Compound & Symmetry & Case & Functional & Remark & Surface energy γ [J m⁻²] & experimental value \\
\hline
rock-salt HfN & Fm-3m & (110) surface, 11.3 Å film & LDA & - & 3.37 & - \\
Au & Fm-3m & (001) surface, 8.2 Å film & EAM (force field) & - & 1.28 & Au (Fm-3m): mean surface energy = 1.35 J/m² (solid-vapor) \\
chalcopyrite AgAlSe$_{2}$ & I$\bar{4}$2d & (110) face, 10.7 Å film & r²SCAN & - & 0.42 & - \\
S$_{4}$SnZr & Imma & (110) face, 5.1 Å film & GGA-PBEsol & doubtful: it includes the strain energy of another functional's geometry & 0.42 & - \\
CoNi$_{2}$Si$_{6}$ & Immm & (100) face, 5.7 Å film & GGA-PBEsol & - & 1.77 & - \\
Ga$_{2}$RhRu & Fm$\bar{3}$m & (110) face, 10.6 Å film & MACE-MPA-0 (machine-learned potential) & - & 1.61 & - \\
Ta & Im$\bar{3}$m & (110) face, 18.6 Å film & GGA-PBE & doubtful: it includes the strain energy of another functional's geometry & 2.35 & Ta (Im-3m): mean surface energy = 2.5 J/m² (solid-vapor, at the melting point) \\
MnP-type ZrTe & Pnma & (010) surface, 9.3 Å film & PET-OMat-S (machine-learned potential) & - & 0.88 & - \\
1T-NiTe$_{2}$ & P$\bar{3}$m1 & (10$\bar{1}$0) face, 13.3 Å film & GGA-PBEsol & - & 0.62 & - \\
Ga$_{2}$Zr$_{3}$ & P4/mbm & (100) face, 14.5 Å film & GGA-PBEsol & - & 2.20 & - \\
CuNi3Sn2 & Immm & (001) surface, 12.8 Å film & MACE-MPA-0 (machine-learned potential) & - & 0.83 & - \\
Ni$_{3}$Sn$_{2}$Zn$_{2}$ & C2/m & (001) face, 4.7 Å film & PET-OMat-S (machine-learned potential) & - & 0.93 & - \\
Cd$_{2}$S$_{2}$SeZn & Imm2 & (100) face, 8.1 Å film & MACE-MPA-0 (machine-learned potential) & - & 0.31 & - \\
Al$_{4}$Ba & I4/mmm & (100) face, 13.7 Å film & GGA-PBE & - & 0.77 & - \\
FPPbZn & P4/nmm & (100) face, 5.9 Å film & GGA-PBEsol & - & 0.59 & - \\
rutile-type F$_{2}$Pd & P4$_{2}$/mnm & (100) face, 7.2 Å film & GGA-PBEsol & - & 0.49 & - \\